DFT-LDA predicts that an isolated sheet of MoO2Cl2 (space group Cc) (2 layers) has an electron affinity of 5.81 eV.